Simulation summary

When an Ag-for-Ni substitution in Fe2Co3Pt2Ni (C2) (1 in 4) is calculated with hybrid DFT (HSE06) (remark: doubtful: it includes the strain energy of another functional's geometry), the substitution energy E_sub is 0.66 eV.

We ran DFT (r2SCAN) on a Na-for-Nb substitution (site 2 of 2) in distorted 1T-niobium(IV) telluride (1 in 9) and found that its substitution energy E_sub is 1.66 eV.

We ran r2SCAN+D3(BJ) on Se substituting for F (site 5 of 6) in AuAs2F12 (P-1) (1 in 24) and found that its substitution energy E_sub is 2.59 eV.

When a Cu-for-Au substitution in Nb2Ru2Au (P4/mbm) (1 in 6) is calculated with SevenNet-0 (machine-learned potential), the substitution energy E_sub is 0.77 eV.

When Ta substituting for Ga in chalcopyrite AgGaS2 (I-42d) (1 in 10) is calculated with DFT (LDA) (remark: doubtful: it includes the strain energy of another functional's geometry), the substitution energy E_sub is 1.40 eV.

When an Er-for-In substitution (site 2 of 2) in In2Al4N5As (P3m1) (1 in 8) is calculated with MS-PBEl (remark: doubtful: it includes the strain energy of another functional's geometry), the substitution energy E_sub is -3.17 eV.

When Hg substituting for In in AuAg2In (P4/mmm) (1 in 8) is calculated with PET-MAD-S 1.6 (machine-learned potential), the substitution energy E_sub is 0.34 eV.

When Ni substituting for Co in CoSi4 (P3121) (1 in 6) is calculated with hybrid DFT (HSE06), the substitution energy E_sub is 0.22 eV.

When an As-for-S substitution (next to 2 Mo and 1 W) in a sheet of WMoS2Se2 (1 in 12) is calculated with DFT (r2SCAN), the substitution energy E_sub is 2.21 eV.

We ran DFT (r2SCAN) on a Ru-for-Co substitution in A15 V3Co (1 in 8) and found that its substitution energy E_sub is -0.44 eV.

We ran PET-MAD-S 1.6 (machine-learned potential) on a Tl-for-Hg substitution in Cd3HgSe4 (Pmn21) (1 in 4) and found that its substitution energy E_sub is 0.11 eV.

We ran DFT (PBEsol) on O substituting for C in Ti3AlC2 (P63/mmc) (1 in 16) and found that its substitution energy E_sub is -3.90 eV.

When a Ge-for-In substitution (next to 4 Sb) in In5P2AsSb2 (F222) (1 in 15) is calculated with AM05 (remark: doubtful: it includes the strain energy of another functional's geometry), the substitution energy E_sub is 0.80 eV.

We ran PET-OMAD-S (machine-learned potential) on a Cd-for-Mg substitution (site 2 of 3) in Ba2Mg4GaSn3 (C222) (1 in 12) and found that its substitution energy E_sub is 0.20 eV.

We ran r2SCAN+rVV10 on F substituting for O (site 2 of 3) in Sn5O6 (P21/c) (1 in 24) and found that its substitution energy E_sub is 0.35 eV.

We ran DFT (r2SCAN) on a Li-for-Pd substitution (site 2 of 2) in Ti3Pd4Ag (Pmma) (1 in 16) and found that its substitution energy E_sub is 1.21 eV.